First-principles data

Calculations on a C atom (in C4H13N2Si; bonded to 3 H and N; one of 4 alike) of the adsorbed product of the step O-H* + SiH(NMe2)3 → O-SiH(NMe2)2* + HNMe2 on hydroxylated monoclinic HfO2(-111), with 2.3 terminal OH, 2.3 bridging OH and 2.3 H2O per nm² (coverage 0.76 per nm²) with r²SCAN ΔSCF on r²SCAN+rVV10 geometries (remark: not checked against measurements; the product may have lower forms) yield a core-level C 1s binding-energy shift (relative to C bonded to 3 H and N in gaseous SiH(NMe2)3) of -0.85 eV, an initial-state part of the C 1s shift (relative to C bonded to 3 H and N in gaseous SiH(NMe2)3) of 0.33 eV and a final-state (screening) part of the C 1s shift (relative to C bonded to 3 H and N in gaseous SiH(NMe2)3) of -1.18 eV.